| Compound | System | Functional | Remark | log10 of the reaction rate per free site in s⁻¹ from the gas phase at 1 Torr and 25 °C | log10 of the reaction rate per free site in s⁻¹ from the gas phase at 1 Torr and 250 °C | log10 of the reaction rate per free site in s⁻¹ from the gas phase at 1 Torr and 600 °C | log10 k (k in s⁻¹, reaction from the adsorbed state, 25 °C) | log10 k (k in s⁻¹, reaction from the adsorbed state, 250 °C) | log10 k (k in s⁻¹, reaction from the adsorbed state, 600 °C) |
|---|---|---|---|---|---|---|---|---|---|
| Si₀.₅Ge₀.₅(100)-2×1 with one H saturating the dangling bond of each dimer atom | etch step (*Si)2Ge(OH)2 + H2O(g) → (*Si)Ge(OH)3 + *SiH (H2O breaking the Ge-Si back bond; once the site has reacted with 1 H2O), cleavage of the 2.41 Å bond of the Ge initially coordinated by O at 1.79 and 1.80 Å and Si at 2.40 and 2.41 Å, cell area 1.22 nm² | transition-state theory on HSE06-D3(BJ)//r²SCAN+rVV10 with a ωB97M-V cluster correction | r2SCAN+rVV10 missed its lab check on barriers; one random arrangement of the alloy | -20.6 | -11.1 | -5.9 | -16.7 | -4.3 | 2.2 |